We ran vdW-DF-cx on ZnCdTe2 in Pm (remark: doubtful: it includes the strain energy of another functional's geometry) and found that its E_mix (ref. ZnTe and CdTe, both R3m) is 11.05 meV/atom.

We ran LDA on Zn3CdTe4 in P-43m, #215 (remark: doubtful: it includes the strain energy of another functional's geometry) and found that its E_mix (ref. ZnTe and CdTe, both R3m) is 10.14 meV/atom.